Calculated properties

| compound | method | dTS(N-H), breaking bond [Å] | F-H separation at the saddle point for the nascent bond [Å] | rigid-slab imaginary frequency at the first-order saddle point, given as a positive number [cm^-1] | transition-state net Bader charge of the adsorbate [e] | ZPE correction to the forward barrier [eV] |
|---|---|---|---|---|---|---|
| Hf(NH3)F3* → Hf(NH2)(HF)F2* on Hf/N-terminated HfN(100) | rev-vdW-DF2 | 3.02 | 0.95 | 155 | -0.54 | -0.07 |